crystal & symmetry & system & theory & remark & result \\
\hline
InGeBi & Cm & on the lattice of InGeSb & DFT (r2SCAN) & - & D(E) averaged from about 0.2 eV below to about 0.2 eV above E$_F$ 0.382 states/eV per atom; polycrystalline shear modulus in the Voigt-Reuss-Hill approximation 23.17 GPa; VRH Young's modulus 61.95 GPa; ν$_H$ 0.337; longitudinal sound velocity v$_l$ (polycrystalline) 3.272 km/s; polycrystalline transverse sound velocity 1.623 km/s \\
CaPdP & P6$_3$/mmc, hexagonal & - & rMS-RPBEl & - & D(E) averaged from about 0.2 eV below to about 0.2 eV above E$_F$ 0.557 states/eV per atom \\
LaBiS & P4/nmm, tetragonal & under biaxial strain of -1.6% in the (001) plane & v2-sregTM & doubtful: the k-mesh, or the interpolation on it, may be too coarse & D(E) averaged from about 0.2 eV below to about 0.2 eV above E$_F$ 0.098 states/eV per atom \\
Ir3Pd & Pmmn & on the lattice of Co3Pd & DFT (r2SCAN) & - & D(E) averaged from about 0.2 eV below to about 0.2 eV above E$_F$ 1.091 states/eV per atom; polycrystalline shear modulus in the Voigt-Reuss-Hill approximation 233.8 GPa; VRH Young's modulus 637.2 GPa; ν$_H$ 0.363; longitudinal sound velocity v$_l$ (polycrystalline) 6.745 km/s; polycrystalline transverse sound velocity 3.131 km/s \\
GdSnO & P4/nmm, tetragonal & - & TASK & - & D(E) averaged from about 0.2 eV below to about 0.2 eV above E$_F$ 0.163 states/eV per atom; spin polarization around the Fermi energy 1.91 %; max. atomic spin moment m$_s$ 6.752 μ_B \\
Ni$_4$Ag$_3$ & I4/mmm, tetragonal & - & hybrid DFT (HSE06) & - & D(E) averaged from about 0.2 eV below to about 0.2 eV above E$_F$ 0.287 states/eV per atom; spin polarization around the Fermi energy -15.10 %; max. atomic spin moment m$_s$ 0.827 μ_B \\
Au$_7$Zn$_2$ & P-31m, trigonal & - & DFT-PBEsol & - & D(E) averaged from about 0.2 eV below to about 0.2 eV above E$_F$ 0.284 states/eV per atom \\
NbMo$_2$CrN$_2$ & P4mm, tetragonal & +3% equibiaxial strain in (001), other strain components zero & DFT-PBEsol & - & D(E) averaged from about 0.2 eV below to about 0.2 eV above E$_F$ 0.458 states/eV per atom; spin polarization around the Fermi energy 9.06 %; max. atomic spin moment m$_s$ 2.285 μ_B; magnetocrystalline anisotropy energy E$_{MCA}$ (positive favors an easy axis) 0.042 meV/atom; MAE per unit volume (positive for easy-axis anisotropy) 0.544 MJ/m³; m$_L$ (most magnetic element) -0.046 μ_B \\
Zr$_6$MnSn$_2$ & P-62m, hexagonal & at p = 6 GPa & SOGGA11 & - & D(E) averaged from about 0.2 eV below to about 0.2 eV above E$_F$ 1.081 states/eV per atom \\
YPb$_2$ & Cmcm, orthorhombic & - & AM05 & - & D(E) averaged from about 0.2 eV below to about 0.2 eV above E$_F$ 0.505 states/eV per atom \\
Au$_5$ScS$_4$ & P-1, triclinic & in the Au$_5$AsS$_4$ lattice & DFT-PBEsol & - & D(E) averaged from about 0.2 eV below to about 0.2 eV above E$_F$ 0.147 states/eV per atom \\
Zr$_5$Te$_4$ & I4/m, tetragonal & under biaxial strain of +1.6% in the (001) plane & vdW-DF-C09 & - & D(E) averaged from about 0.2 eV below to about 0.2 eV above E$_F$ 0.662 states/eV per atom \\
La$_4$CoAg$_2$ & C2/m, monoclinic & at p = 6 GPa & WC & - & D(E) averaged from about 0.2 eV below to about 0.2 eV above E$_F$ 0.916 states/eV per atom \\
PtFe$_5$ & C2/m, monoclinic & moments aligned ferromagnetically & EV93 & - & D(E) averaged from about 0.2 eV below to about 0.2 eV above E$_F$ 0.601 states/eV per atom; spin polarization around the Fermi energy -52.59 %; max. atomic spin moment m$_s$ 2.745 μ_B \\
WRu$_3$CoSi$_5$ & P4mm, tetragonal & under biaxial strain of +1.2% in the (001) plane & mBEEF & - & D(E) averaged from about 0.2 eV below to about 0.2 eV above E$_F$ 0.465 states/eV per atom \\
SrSc$_4$Ga$_5$ & P4/mmm, tetragonal & - & DFT (r2SCAN) & doubtful & D(E) averaged from about 0.2 eV below to about 0.2 eV above E$_F$ 0.465 states/eV per atom \\
CrS (chromous sulfide) & P6$_3$/mmc, hexagonal & - & DFT (r2SCAN) & not the ground state & D(E) averaged from about 0.2 eV below to about 0.2 eV above E$_F$ 0.410 states/eV per atom; avg. Fermi velocity v$_F$ 2.809 10⁵ m/s; spin polarization around the Fermi energy 79.67 %; polycrystalline shear modulus in the Voigt-Reuss-Hill approximation 25.27 GPa; VRH Young's modulus 68.96 GPa; C11 120.5 GPa \\
La$_2$MgN$_3$ & Immm, orthorhombic & - & DFT (r2SCAN) & - & D(E) averaged from about 0.2 eV below to about 0.2 eV above E$_F$ 0.869 states/eV per atom \\
TiNi$_2$Al$_5$ & Cm, monoclinic & - & DFT-PBEsol & - & D(E) averaged from about 0.2 eV below to about 0.2 eV above E$_F$ 0.464 states/eV per atom \\
MgBiSeS & R3m, rhombohedral & - & DFT (r2SCAN) & - & D(E) averaged from about 0.2 eV below to about 0.2 eV above E$_F$ 0.315 states/eV per atom; avg. Fermi velocity v$_F$ 5.842 10⁵ m/s \\
MoIr$_3$ & P6$_3$/mmc, hexagonal & +3% [1-100] uniaxial strain & revTPSS & - & D(E) averaged from about 0.2 eV below to about 0.2 eV above E$_F$ 0.615 states/eV per atom; energy difference ΔE with respect to the unstrained lattice 20.80 meV/atom; tension-positive uniaxial stress 15.38 GPa \\
Ta$_6$W & C2/m, monoclinic & under biaxial strain of +3% in the (010) plane & DFT-PBEsol & - & D(E) averaged from about 0.2 eV below to about 0.2 eV above E$_F$ 1.152 states/eV per atom; energy difference ΔE with respect to the unstrained lattice 24.10 meV/atom; mean in-plane stress (negative in compression) 7.048 GPa \\
Pt$_3$In & I4/mmm, tetragonal & +0.8% [110] uniaxial strain & DFT (LDA) & - & D(E) averaged from about 0.2 eV below to about 0.2 eV above E$_F$ 0.854 states/eV per atom; avg. Fermi velocity v$_F$ 3.388 10⁵ m/s; energy difference ΔE with respect to the unstrained lattice 0.457 meV/atom; tension-positive uniaxial stress 1.190 GPa \\
CrB-type niobium monoboride & - & +3% equibiaxial strain in (010), other strain components zero & DFT-PBEsol & - & D(E) averaged from about 0.2 eV below to about 0.2 eV above E$_F$ 0.242 states/eV per atom; avg. Fermi velocity v$_F$ 5.510 10⁵ m/s; energy difference ΔE with respect to the unstrained lattice 40.71 meV/atom; mean in-plane stress (negative in compression) 18.34 GPa \\
CaIr$_2$Sn$_7$ & I4/mmm, tetragonal & - & DFT (r2SCAN) & - & D(E) averaged from about 0.2 eV below to about 0.2 eV above E$_F$ 0.370 states/eV per atom \\
W$_2$Zr$_3$N$_5$ & P-6m2, hexagonal & in the W$_2$Mo$_3$N$_5$ lattice & WC & - & D(E) averaged from about 0.2 eV below to about 0.2 eV above E$_F$ 0.221 states/eV per atom \\
HfTi$_2$C$_2$ & P3m1, trigonal & - & WC & - & D(E) averaged from about 0.2 eV below to about 0.2 eV above E$_F$ 0.387 states/eV per atom \\
La$_2$Rh$_4$CuBi$_3$ & P-4m2, tetragonal & - & hybrid DFT (HSE06) & - & D(E) averaged from about 0.2 eV below to about 0.2 eV above E$_F$ 0.368 states/eV per atom \\
V$_6$N & P-31m, trigonal & in the Mn$_6$N lattice & DFT-PBEsol & - & D(E) averaged from about 0.2 eV below to about 0.2 eV above E$_F$ 1.244 states/eV per atom \\
HfTaSi & P-62m, hexagonal & in the HfMoSi lattice & DFT (r2SCAN) & - & D(E) averaged from about 0.2 eV below to about 0.2 eV above E$_F$ 0.844 states/eV per atom \\
HfNiSi3 & P2/m & - & HLE17 & - & D(E) averaged from about 0.2 eV below to about 0.2 eV above E$_F$ 0.181 states/eV per atom \\
HfTi$_3$CrC$_5$ & R3m, rhombohedral & - & vdW-DF-C09 & doubtful: the average over energy may be far from the value at the Fermi level itself, and can even change the other way & D(E) averaged from about 0.2 eV below to about 0.2 eV above E$_F$ 0.308 states/eV per atom \\